{"formula": "non-crystalline Ga-Zn oxide of metal composition Ga:Zn = 2:1", "case": "Ga atom (bonded to 4 O and 1 H; to 4 O without the defect; 1.87 Å from the defect) at interstitial H (charge -1; as H on metal; nearest metals Zn at 1.6 Å, Ga at 1.9 Å, Ga at 2.9 Å, Ga at 2.9 Å and Ga at 3.0 Å)", "xc": "r2SCAN", "remark": "not checked against measurements; a learned potential made the glass; usually not the lowest form at this charge; without the cell's charged background, about 0.2 eV higher per unit of positive charge; with the core hole its sign may differ", "initial-state contribution to the Ga 1s binding energy shift from the average over Ga atoms in the defect-free film [eV]": -0.37, "Ga 1s binding energy shift in the initial-state approximation, relative to the same atom without the defect [eV]": -0.22}
{"formula": "non-crystalline In-Ga oxide of metal composition In:Ga = 1:2", "case": "Ga atom (bonded to 4 O; to 5 O without the defect; 2.37 Å from the defect) at an O vacancy (charge 0; the missing O was bonded to 1 In and 2 Ga; nearest metals In at 1.6 Å, Ga at 1.7 Å, Ga at 2.4 Å, Ga at 3.2 Å and Ga at 3.7 Å)", "xc": "r2SCAN", "remark": "not checked against measurements; a learned potential made the glass; with the core hole its sign may differ", "initial-state contribution to the Ga 1s binding energy shift from the average over Ga atoms in the defect-free film [eV]": 0.28, "Ga 1s binding energy shift in the initial-state approximation, relative to the same atom without the defect [eV]": 0.37}
{"formula": "InGaZnO₄ (amorphous)", "case": "Ga atom (bonded to 4 O; 3.79 Å from the defect) at an O vacancy with one H 3.5 Å away (charge -1; as H on metal; the missing O was bonded to 3 In and 1 Zn; the metals nearest to the vacant site are Zn at 1.5 Å, Zn at 1.7 Å, Zn at 1.8 Å, Zn at 2.4 Å and Zn at 3.2 Å)", "xc": "r2SCAN", "remark": "not checked against measurements; a learned potential made the glass; metals trap two of the electrons, and in HSE06 such forms are almost never as stable as charge +1; includes a lasting rearrangement of the glass; without the cell's charged background, about 0.2 eV higher per unit of positive charge; with the core hole its sign may differ", "initial-state contribution to the Ga 1s binding energy shift from the average over Ga atoms in the defect-free film [eV]": 0.09, "Ga 1s binding energy shift in the initial-state approximation, relative to the same atom without the defect [eV]": 0.00}
{"formula": "Ga₂O₃ (amorphous)", "case": "Ga atom (bonded to 4 O; 3.41 Å from the defect) at interstitial H (charge -1; as H on metal; nearest metals Ga at 1.6 Å, Ga at 1.9 Å, Ga at 2.9 Å, Ga at 3.0 Å and Ga at 3.4 Å)", "xc": "r2SCAN", "remark": "not checked against measurements; a learned potential made the glass; usually not the lowest form at this charge; includes a lasting rearrangement of the glass; without the cell's charged background, about 0.2 eV higher per unit of positive charge; with the core hole its sign may differ", "initial-state contribution to the Ga 1s binding energy shift from the average over Ga atoms in the defect-free film [eV]": -0.17, "Ga 1s binding energy shift in the initial-state approximation, relative to the same atom without the defect [eV]": -0.03}
{"formula": "In-Ga-Zn oxide (amorphous, 2:1:2 metal atomic ratio)", "case": "Ga atom (bonded to 4 O; 2.68 Å from the defect) at interstitial H (charge +1; as a hydroxyl; nearest metals Zn at 2.4 Å, Zn at 2.4 Å, In at 2.5 Å, In at 2.6 Å and Ga at 2.7 Å)", "xc": "r2SCAN", "remark": "not checked against measurements; a learned potential made the glass; without the cell's charged background, about 0.2 eV higher per unit of positive charge; with the core hole its sign may differ", "initial-state contribution to the Ga 1s binding energy shift from the average over Ga atoms in the defect-free film [eV]": 0.44, "Ga 1s binding energy shift in the initial-state approximation, relative to the same atom without the defect [eV]": 0.24}
{"formula": "non-crystalline In-Ga oxide of metal composition In:Ga = 1:1", "case": "Ga atom (bonded to 4 O; 2.61 Å from the defect) at interstitial H (charge +1; as a hydroxyl; nearest metals Ga at 2.5 Å, In at 2.6 Å, Ga at 2.6 Å, Ga at 2.7 Å and In at 2.8 Å)", "xc": "r2SCAN", "remark": "not checked against measurements; a learned potential made the glass; includes a lasting rearrangement of the glass; without the cell's charged background, about 0.2 eV higher per unit of positive charge; with the core hole its sign may differ", "initial-state contribution to the Ga 1s binding energy shift from the average over Ga atoms in the defect-free film [eV]": -0.02, "Ga 1s binding energy shift in the initial-state approximation, relative to the same atom without the defect [eV]": 0.08}
{"formula": "non-crystalline Ga-Zn oxide of metal composition Ga:Zn = 1:2", "case": "Ga atom (bonded to 5 O; 3.76 Å from the defect) at an O vacancy (charge +2; the missing O was bonded to 4 Zn; nearest metals Zn at 1.9 Å, Zn at 2.1 Å, Zn at 2.4 Å, Zn at 3.0 Å and Zn at 3.3 Å)", "xc": "r2SCAN", "remark": "not checked against measurements; a learned potential made the glass; without the cell's charged background, about 0.2 eV higher per unit of positive charge; with the core hole its sign may differ", "initial-state contribution to the Ga 1s binding energy shift from the average over Ga atoms in the defect-free film [eV]": 0.11, "Ga 1s binding energy shift in the initial-state approximation, relative to the same atom without the defect [eV]": -0.07}
{"formula": "non-crystalline In-Ga oxide of metal composition In:Ga = 1:5", "case": "Ga atom (bonded to 5 O; 3.90 Å from the defect) at interstitial H (charge -1; as H on metal; nearest metals Ga at 1.5 Å, Ga at 2.2 Å, Ga at 2.6 Å, Ga at 3.2 Å and Ga at 3.3 Å)", "xc": "r2SCAN", "remark": "not checked against measurements; a learned potential made the glass; usually not the lowest form at this charge; without the cell's charged background, about 0.2 eV higher per unit of positive charge; with the core hole its sign may differ", "initial-state contribution to the Ga 1s binding energy shift from the average over Ga atoms in the defect-free film [eV]": -0.04, "Ga 1s binding energy shift in the initial-state approximation, relative to the same atom without the defect [eV]": -0.01}
{"formula": "In-Ga-Zn oxide (amorphous, 3:2:1 metal atomic ratio)", "case": "Ga atom (bonded to 4 O; 2.43 Å from the defect) at interstitial H (charge +1; as a hydroxyl; nearest metals Ga at 2.2 Å, Ga at 2.4 Å, Zn at 2.5 Å, In at 3.0 Å and In at 3.0 Å)", "xc": "r2SCAN", "remark": "not checked against measurements; a learned potential made the glass; without the cell's charged background, about 0.2 eV higher per unit of positive charge; with the core hole its sign may differ", "initial-state contribution to the Ga 1s binding energy shift from the average over Ga atoms in the defect-free film [eV]": -0.11, "Ga 1s binding energy shift in the initial-state approximation, relative to the same atom without the defect [eV]": 0.09}
{"formula": "non-crystalline Ga-Zn oxide of metal composition Ga:Zn = 1:1", "case": "Ga atom (bonded to 4 O; 2.63 Å from the defect) at interstitial H (charge -1; as a hydroxyl; nearest metals Zn at 2.5 Å, Ga at 2.5 Å, Zn at 2.5 Å, Ga at 2.6 Å and Ga at 3.0 Å)", "xc": "r2SCAN", "remark": "not checked against measurements; a learned potential made the glass; metals trap two of the electrons; includes a lasting rearrangement of the glass; without the cell's charged background, about 0.2 eV higher per unit of positive charge; with the core hole its sign may differ", "initial-state contribution to the Ga 1s binding energy shift from the average over Ga atoms in the defect-free film [eV]": -0.02, "Ga 1s binding energy shift in the initial-state approximation, relative to the same atom without the defect [eV]": 0.26}
{"formula": "non-crystalline Ga-Zn oxide of metal composition Ga:Zn = 5:1", "case": "Ga atom (bonded to 4 O; 3.00 Å from the defect) at an O vacancy holding two H (charge 0; as two H on metals; the missing O was bonded to 2 Ga and 1 Zn; nearest metals Ga at 1.7 Å, Ga at 1.9 Å, Zn at 2.0 Å, Ga at 3.0 Å and Ga at 3.2 Å)", "xc": "r2SCAN", "remark": "not checked against measurements; a learned potential made the glass; with the core hole its sign may differ", "initial-state contribution to the Ga 1s binding energy shift from the average over Ga atoms in the defect-free film [eV]": -0.12, "Ga 1s binding energy shift in the initial-state approximation, relative to the same atom without the defect [eV]": -0.16}
{"formula": "In-Ga-Zn oxide (amorphous, 1:4:1 metal atomic ratio)", "case": "Ga atom (bonded to 5 O; to 6 O without the defect; 3.79 Å from the defect) at an O vacancy holding one H (charge +1; as H on metal; the missing O was bonded to 1 In, 1 Ga and 1 Zn; nearest metals Ga at 1.9 Å, In at 2.2 Å, Zn at 2.2 Å, Ga at 3.4 Å and Ga at 3.6 Å)", "xc": "r2SCAN", "remark": "not checked against measurements; a learned potential made the glass; without the cell's charged background, about 0.2 eV higher per unit of positive charge; with the core hole its sign may differ", "initial-state contribution to the Ga 1s binding energy shift from the average over Ga atoms in the defect-free film [eV]": 0.49, "Ga 1s binding energy shift in the initial-state approximation, relative to the same atom without the defect [eV]": 0.17}
{"formula": "amorphous In-Ga-Zn oxide (In:Ga:Zn = 1:3:6)", "case": "Ga atom (bonded to 4 O; 3.51 Å from the defect) at an O vacancy holding one H (charge +1; as H on metal; the missing O was bonded to 1 Ga and 3 Zn; nearest metals Zn at 1.6 Å, Ga at 2.3 Å, Zn at 2.5 Å, Ga at 3.0 Å and Zn at 3.2 Å)", "xc": "r2SCAN", "remark": "not checked against measurements; a learned potential made the glass; without the cell's charged background, about 0.2 eV higher per unit of positive charge; with the core hole its sign may differ", "initial-state contribution to the Ga 1s binding energy shift from the average over Ga atoms in the defect-free film [eV]": -0.11, "Ga 1s binding energy shift in the initial-state approximation, relative to the same atom without the defect [eV]": -0.30}
{"formula": "In-Ga-Zn oxide (amorphous, 1:1:2 metal atomic ratio)", "case": "Ga atom (bonded to 5 O; to 4 O without the defect; 2.54 Å from the defect) at interstitial H (charge -1; as a hydroxyl; nearest metals Zn at 2.5 Å, Ga at 2.5 Å, Zn at 2.6 Å, Ga at 2.7 Å and Zn at 2.8 Å)", "xc": "r2SCAN", "remark": "not checked against measurements; a learned potential made the glass; metals trap two of the electrons, and in HSE06 such forms are almost never as stable as charge +1; includes a lasting rearrangement of the glass; without the cell's charged background, about 0.2 eV higher per unit of positive charge; with the core hole its sign may differ", "initial-state contribution to the Ga 1s binding energy shift from the average over Ga atoms in the defect-free film [eV]": -0.18, "Ga 1s binding energy shift in the initial-state approximation, relative to the same atom without the defect [eV]": -0.20}
{"formula": "In-Ga-Zn oxide (amorphous, 1:3:2 metal atomic ratio)", "case": "Ga atom (bonded to 4 O; 3.85 Å from the defect) at an O vacancy (charge 0; the missing O was bonded to 2 In and 2 Zn; nearest metals Zn at 1.4 Å, In at 1.8 Å, Zn at 2.3 Å, In at 3.1 Å and Zn at 3.2 Å)", "xc": "r2SCAN", "remark": "not checked against measurements; a learned potential made the glass; with the core hole its sign may differ", "initial-state contribution to the Ga 1s binding energy shift from the average over Ga atoms in the defect-free film [eV]": 0.20, "Ga 1s binding energy shift in the initial-state approximation, relative to the same atom without the defect [eV]": 0.10}
{"formula": "amorphous In-Ga-Zn oxide (In:Ga:Zn = 1:1:4)", "case": "Ga atom (bonded to 4 O; 3.85 Å from the defect) at an O vacancy with one H 3.0 Å away (charge -1; as H on metal; the missing O was bonded to 1 In and 2 Zn; the metals nearest to the vacant site are In at 1.5 Å, Zn at 1.7 Å, Zn at 2.6 Å, Ga at 3.1 Å and Zn at 3.1 Å)", "xc": "r2SCAN", "remark": "not checked against measurements; a learned potential made the glass; metals trap two of the electrons, and in HSE06 such forms are almost never as stable as charge +1; without the cell's charged background, about 0.2 eV higher per unit of positive charge; with the core hole its sign may differ", "initial-state contribution to the Ga 1s binding energy shift from the average over Ga atoms in the defect-free film [eV]": -0.49, "Ga 1s binding energy shift in the initial-state approximation, relative to the same atom without the defect [eV]": 0.04}
{"formula": "non-crystalline In-Ga oxide of metal composition In:Ga = 2:1", "case": "Ga atom (bonded to 4 O; 3.02 Å from the defect) at interstitial H (charge -1; as H on metal; nearest metals In at 1.8 Å, In at 1.8 Å, Ga at 3.0 Å, Ga at 3.1 Å and In at 3.3 Å)", "xc": "r2SCAN", "remark": "not checked against measurements; a learned potential made the glass; usually not the lowest form at this charge; without the cell's charged background, about 0.2 eV higher per unit of positive charge; with the core hole its sign may differ", "initial-state contribution to the Ga 1s binding energy shift from the average over Ga atoms in the defect-free film [eV]": -0.22, "Ga 1s binding energy shift in the initial-state approximation, relative to the same atom without the defect [eV]": -0.13}
{"formula": "In-Ga-Zn oxide (amorphous, 3:1:2 metal atomic ratio)", "case": "Ga atom (bonded to 4 O; 3.42 Å from the defect) at an O vacancy holding one H (charge +1; as H on metal; the missing O was bonded to 1 In and 2 Zn; nearest metals Zn at 1.9 Å, Zn at 2.0 Å, In at 2.1 Å, In at 3.3 Å and Ga at 3.4 Å)", "xc": "r2SCAN", "remark": "not checked against measurements; a learned potential made the glass; without the cell's charged background, about 0.2 eV higher per unit of positive charge; with the core hole its sign may differ", "initial-state contribution to the Ga 1s binding energy shift from the average over Ga atoms in the defect-free film [eV]": 0.35, "Ga 1s binding energy shift in the initial-state approximation, relative to the same atom without the defect [eV]": 0.07}
{"formula": "In-Ga-Zn oxide (amorphous, 10:1:1 metal atomic ratio)", "case": "Ga atom (neighbours O at 1.80, 1.82, 1.84 and 1.94 Å; nearest metal In at 3.01 Å; 2.23 Å from the defect) at an O vacancy (charge +2; the missing O was bonded to 3 In and 1 Ga; nearest metals Ga at 2.2 Å, In at 2.3 Å, In at 2.8 Å and Ga at 3.9 Å)", "xc": "r2SCAN", "remark": "not checked against measurements; a learned potential made the glass; includes a lasting rearrangement of the glass; without the cell's charged background, about 0.2 eV higher per unit of positive charge; with the core hole its sign may differ", "initial-state contribution to the Ga 1s binding energy shift from the average over Ga atoms in the defect-free film [eV]": 0.36, "Ga 1s binding energy shift in the initial-state approximation, relative to the same atom without the defect [eV]": 0.33}
{"formula": "non-crystalline Ga-Zn oxide of metal composition Ga:Zn = 1:5", "case": "Ga atom (bonded to 4 O; 3.31 Å from the defect) at interstitial H (charge -1; as H on metal; nearest metals Zn at 1.6 Å, Zn at 1.8 Å, Zn at 3.1 Å, Zn at 3.2 Å and Ga at 3.3 Å)", "xc": "r2SCAN", "remark": "not checked against measurements; a learned potential made the glass; usually not the lowest form at this charge; without the cell's charged background, about 0.2 eV higher per unit of positive charge; with the core hole its sign may differ", "initial-state contribution to the Ga 1s binding energy shift from the average over Ga atoms in the defect-free film [eV]": 0.16, "Ga 1s binding energy shift in the initial-state approximation, relative to the same atom without the defect [eV]": 0.14}
{"formula": "In-Ga-Zn oxide (amorphous, 3:1:1 metal atomic ratio)", "case": "Ga atom (bonded to 4 O; 2.85 Å from the defect) at an O vacancy holding one H (charge -1; as H on metal; the missing O was bonded to 3 In and 1 Zn; nearest metals In at 2.0 Å, Zn at 2.2 Å, In at 2.3 Å, In at 2.3 Å and Ga at 3.0 Å)", "xc": "r2SCAN", "remark": "not checked against measurements; a learned potential made the glass; it may ionize in a larger cell; metals trap two of the electrons, and in HSE06 such forms are almost never as stable as charge +1; includes a lasting rearrangement of the glass; without the cell's charged background, about 0.2 eV higher per unit of positive charge; with the core hole its sign may differ", "initial-state contribution to the Ga 1s binding energy shift from the average over Ga atoms in the defect-free film [eV]": -0.32, "Ga 1s binding energy shift in the initial-state approximation, relative to the same atom without the defect [eV]": -0.02}
{"formula": "In-Ga-Zn oxide (amorphous, 1:2:1 metal atomic ratio)", "case": "Ga atom (with a share of the trapped electrons; neighbours O at 1.95, 2.01 and 2.14 Å; nearest metal Zn at 2.51 Å; 1.68 Å from the defect) at an O vacancy (charge 0; the missing O was bonded to 1 In, 1 Ga and 1 Zn; nearest metals Ga at 1.7 Å, Zn at 1.7 Å, In at 2.9 Å, Ga at 3.1 Å and Ga at 3.2 Å)", "xc": "r2SCAN", "remark": "not checked against measurements; a learned potential made the glass; includes a lasting rearrangement of the glass; with the core hole its sign may differ", "initial-state contribution to the Ga 1s binding energy shift from the average over Ga atoms in the defect-free film [eV]": 0.42, "Ga 1s binding energy shift in the initial-state approximation, relative to the same atom without the defect [eV]": 0.15}
{"formula": "In-Ga-Zn oxide (amorphous, 2:3:1 metal atomic ratio)", "case": "Ga atom (bonded to 4 O; 3.40 Å from the defect) at an O vacancy (charge +2; the missing O was bonded to 2 In and 1 Ga; nearest metals In at 2.1 Å, In at 2.4 Å, Ga at 2.8 Å, Ga at 3.1 Å and Zn at 3.3 Å)", "xc": "r2SCAN", "remark": "not checked against measurements; a learned potential made the glass; includes a lasting rearrangement of the glass; without the cell's charged background, about 0.2 eV higher per unit of positive charge; with the core hole its sign may differ", "initial-state contribution to the Ga 1s binding energy shift from the average over Ga atoms in the defect-free film [eV]": 0.02, "Ga 1s binding energy shift in the initial-state approximation, relative to the same atom without the defect [eV]": -0.16}
{"formula": "amorphous In-Ga-Zn oxide (In:Ga:Zn = 4:2:3)", "case": "Ga atom (bonded to 4 O and 1 H; to 4 O without the defect; 1.76 Å from the defect) at an O vacancy with one H 3.7 Å away (charge -1; as H on metal; the missing O was bonded to 1 In, 1 Ga and 2 Zn; the metals nearest to the vacant site are Zn at 1.6 Å, In at 2.0 Å, In at 2.2 Å, Zn at 2.3 Å and Ga at 3.0 Å)", "xc": "r2SCAN", "remark": "not checked against measurements; a learned potential made the glass; it may ionize in a larger cell; metals trap two of the electrons, and in HSE06 such forms are almost never as stable as charge +1; without the cell's charged background, about 0.2 eV higher per unit of positive charge; with the core hole its sign may differ", "initial-state contribution to the Ga 1s binding energy shift from the average over Ga atoms in the defect-free film [eV]": 0.17, "Ga 1s binding energy shift in the initial-state approximation, relative to the same atom without the defect [eV]": -0.13}